DFT results

YBi(AsO₄)₂ (#119); r2SCAN shifted to the HSE06 gap; refractive index at long wavelengths: 1.93; electronic permittivity: 3.74; refractive index at 589 nm: 1.97; birefringence at long wavelengths: 0.078; birefringence at 589 nm: 0.077; Abbe number: 34
LiSbTeO₆ (#163); r2SCAN shifted to the HSE06 gap; refractive index at long wavelengths: 1.83; electronic permittivity: 3.35; refractive index at 589 nm: 1.86; birefringence at long wavelengths: 0.087; birefringence at 589 nm: 0.090; Abbe number: 43
Zn₂NF (#33); r2SCAN shifted to the HSE06 gap; refractive index at long wavelengths: 1.80; electronic permittivity: 3.24; refractive index at 589 nm: 1.85; birefringence at long wavelengths: 0.033; birefringence at 589 nm: 0.030; Abbe number: 21
Rb₂AuAsS₄ (#11); r2SCAN+rVV10 shifted to the HSE06 gap; refractive index at long wavelengths: 2.17; electronic permittivity: 4.69; refractive index at 589 nm: 2.35; birefringence at long wavelengths: 0.185; birefringence at 589 nm: 0.424; onset of direct absorption at 1 per μm: 2.16 eV
Ag₂V₂O₇ (#12); r2SCAN shifted to the HSE06 gap; refractive index at long wavelengths: 2.94; electronic permittivity: 8.64; refractive index at 589 nm: 2.04; birefringence at long wavelengths: 0.350; birefringence at 589 nm: 0.903; onset of direct absorption at 1 per μm: 1.55 eV
Zn₃PI₂Br (#6); r2SCAN+rVV10 shifted to the HSE06 gap; refractive index at long wavelengths: 2.28; electronic permittivity: 5.21; refractive index at 589 nm: 2.40; birefringence at long wavelengths: 0.041; birefringence at 589 nm: 0.042; Abbe number: 14
KAuH₃ (#139); r2SCAN shifted to the HSE06 gap; refractive index at long wavelengths: 2.41; electronic permittivity: 5.80; refractive index at 589 nm: 2.79; birefringence at long wavelengths: 0.378; birefringence at 589 nm: 0.708; onset of direct absorption at 1 per μm: 2.50 eV
MoF6 (Pnma); r2SCAN+rVV10 shifted to the HSE06 gap; refractive index at long wavelengths: 1.72; electronic permittivity: 2.97; refractive index at 589 nm: 1.76; birefringence at long wavelengths: 0.003; birefringence at 589 nm: 0.003; Abbe number: 30